First-principles data

Within r²SCAN+rVV10, Pb substituting for In (6-fold site) in MgSnIn4S8 in R3m (1 in 8) is found to have a density of states within about 0.4 eV of the Fermi level of 0.138 states/eV per atom.

Within MS2, InAl3P3As in Pm is found to have a hole mass (harmonic mean over directions) of 0.403 m_e.

Mg4ZrZn5 in P4/mmm was studied in PET-OMat-S (machine-learned potential), where its formation energy equals -0.13 eV per atom.

The (11-20) face of LiTl2GaF6 in P-3m1 (11.7 Å thick) was studied in HSEsol, where its electron affinity equals 2.19 eV.